DFT results

With r2SCAN meta-GGA, we obtain for the (101) surface of AlSb (space group P42/mnm) (11.3 Å film) a surface energy of 0.58 J/m². Calculations on the (100) surface of LaIr2Al2 (space group P4/nmm) (8.5 Å film) with GGA-PBEsol yield a surface energy of 1.67 J/m². Calculations on a (11-20)-oriented surface of Mg2LaAu4Zn (space group R-3m, No. 166) (9.0 Å slab) with HSE06 hybrid DFT (remark: doubtful: it includes the strain energy of another functional's geometry) yield a surface energy of 0.91 J/m². Calculations on a (001)-oriented surface of Ba2Mg2ScBi4 (space group C2/m, No. 12) (21.6 Å slab) with r2SCAN+SOC (remark: doubtful: it includes the strain energy of another functional's geometry) yield a surface energy of 0.45 J/m².